Calculated properties

- a single Cr adatom on bare NiAl(110): transition-state theory on rev-vdW-DF2 with r2SCAN+rVV10's prefactor (remark: the same calculation in r2SCAN+rVV10 missed its lab check on barriers) Γ$_{hop}$ per path in the second easiest direction at 25 °C 450000 s⁻¹, Γ$_{hop}$ per path in the second easiest direction at 100 °C 9.8e+06 s⁻¹, Γ$_{hop}$ per path in the second easiest direction at 250 °C 3.3e+08 s⁻¹, Γ$_{hop}$ per path in the second easiest direction at 400 °C 2.3e+09 s⁻¹
- single Ti adatom on uncoated RuAl(110): transition-state theory on RPBE with rev-vdW-DF2's prefactor (remark: the same calculation in r2SCAN+rVV10 missed its lab check on barriers) Γ$_{hop}$ per path in the second easiest direction at 25 °C 1.4e-07 s⁻¹, Γ$_{hop}$ per path in the second easiest direction at 100 °C 0.0012 s⁻¹, Γ$_{hop}$ per path in the second easiest direction at 250 °C 38 s⁻¹, Γ$_{hop}$ per path in the second easiest direction at 400 °C 12000 s⁻¹